First-principles data

At the DFT (PBEsol) level, O substituting for F in rutile MgF2 (P42/mnm) (under -2.4% of biaxial strain in the (001) plane, 6.25% O) shows a total spin magnetic moment of the cell of 1 μB and a largest on-site spin moment of 0.711 μB.

At the LDA+U level, P replacing Se (site 5 of 6) in Mg3Cd2ZnSe6 (Cm, monoclinic) (5.56% P doping) (remark: doubtful: the moment doesn't fit the electron count, so bands are partly filled on this k-mesh) shows a total spin magnetic moment of the cell of 0.824 μB and a largest on-site spin moment of 0.178 μB.

At the DFT (PBE) level, a neutral Sn vacancy in rhombohedral CdSnO3 (30-atom supercell) shows a total spin magnetic moment of the cell of 4.001 μB and a largest on-site spin moment of 0.652 μB.

At the PBE+U level, Mn replacing Zn in MgZnO2 (R3m, rhombohedral) (1/7 substitution) shows a total spin magnetic moment of the cell of 5 μB and a largest on-site spin moment of 4.653 μB.

At the DFT (PBEsol) level, P replacing O (site 1 of 3) in MgSc2GeO6 (P21/c, monoclinic) (1/24 substitution) shows a total spin magnetic moment of the cell of 1 μB and a largest on-site spin moment of 0.304 μB.

At the DFT (PBE) level, a neutral N vacancy in Ge3N4 (I-43d, cubic) (28-atom supercell) (remark: doubtful) shows a total spin magnetic moment of the cell of 0.926 μB.

According to r2SCAN+rVV10, Bi replacing Mo (site 2 of 3) in WMo3S8 (Pmm2, orthorhombic) (1/6 substitution) (remark: doubtful) has a total spin magnetic moment of the cell of 0.937 μB.

At the vdW-DF-cx level, neutral H in an interstitial position in SiC7 (P-42m, tetragonal) ((001)-oriented, in-plane biaxial strain of +0.8%, supercell size 32 atoms) shows a total spin magnetic moment of the cell of 1 μB and a largest on-site spin moment of 0.310 μB.

At the revTPSS level, neutral interstitial N in Nowotny–Juza LiZnN (48-atom supercell) shows a total spin magnetic moment of the cell of 1.074 μB and a largest on-site spin moment of 0.333 μB.

At the DFT (PBE) level, a neutral P vacancy in Al3GaP4 (P-43m, cubic) (32-atom supercell) (remark: doubtful) shows a total spin magnetic moment of the cell of 0.925 μB.

At the DFT-LDA level, Sr3In6PbAs5 (P31m, trigonal) (small pair separation) (remark: doubtful) shows a total spin magnetic moment of the cell of 0.001 μB.

According to PBEsol+D3(BJ), N replacing O (site 3 of 3) in Sb2O5 (Cmcm, orthorhombic) (1/30 substitution) has a total spin magnetic moment of the cell of 1 μB and a largest on-site spin moment of 0.514 μB.

At the HSE06 hybrid DFT level, Bi replacing Mo in WMoS4 (P-3m1, trigonal) (1/8 substitution) (remark: doubtful) shows a total spin magnetic moment of the cell of 1 μB.

At the DFT (PBEsol) level, neutral F in an interstitial position in NiO (R-3m, rhombohedral) (28-atom supercell) shows a total spin magnetic moment of the cell of 1.002 μB and a largest on-site spin moment of 1.282 μB.

At the DFT (PBEsol) level, a neutral Sr vacancy in Sr2LaRuO6 (R-3) (30-atom cell) (remark: not the ground state) shows a total spin magnetic moment of the cell of 7 μB and a largest on-site spin moment of 1.295 μB.

At the AM05 level, a neutral In vacancy in Sc2InN3 (I4/mmm, tetragonal) (30-atom supercell) (remark: doubtful) shows a total spin magnetic moment of the cell of 0.404 μB and a largest on-site spin moment of 0.034 μB.

According to r2SCAN+rVV10, Te replacing Br in Na4Br3Cl (Pm-3m, cubic) (16.7% Te doping) has a total spin magnetic moment of the cell of 1 μB and a largest on-site spin moment of 0.441 μB.

According to r2SCAN meta-GGA, a neutral Ge vacancy (site 2 of 2) in Ge3SiO8 (P2/m, monoclinic) (48-atom supercell) has a total spin magnetic moment of the cell of 4 μB and a largest on-site spin moment of 0.661 μB.

According to r2SCAN+rVV10, vanadium replacing W in SrWO4 (I41/amd, tetragonal) (25% V doping) has a total spin magnetic moment of the cell of 1 μB and a largest on-site spin moment of 0.230 μB.

According to r2SCAN meta-GGA, Al substituting for Si (site 1 of 2) in GeSi3O8 (C2) (1 in 6) has a total spin magnetic moment of the cell of 1 μB and a largest on-site spin moment of 0.166 μB.

At the DFT (PBE) level, Cl replacing Se (6-fold site) in a sheet of Bi2Se3 (doped with 8.33% chlorine, biaxially strained in-plane by +1%) (remark: doubtful: the moment doesn't fit the electron count, so bands are partly filled on this k-mesh) shows a total spin magnetic moment of the cell of 0.554 μB and a largest on-site spin moment of 0.033 μB.

At the RPBE level, a neutral Al vacancy in α-LiAlO2 (R-3m) (64-atom cell) shows a total spin magnetic moment of the cell of 3.001 μB and a largest on-site spin moment of 0.303 μB.

According to r2SCAN meta-GGA, Ta substituting for Hf (site 1 of 2) in Hf3ZrO8 (P-4m2) (16.7% Ta) has a total spin magnetic moment of the cell of 0.996 μB and a largest on-site spin moment of 0.712 μB.

According to DFT (PBEsol), Zn replacing In (site 2 of 2) in ScIn2AlO6 (R3, rhombohedral) (12.5% Zn doping) (remark: doubtful) has a total spin magnetic moment of the cell of 0.941 μB.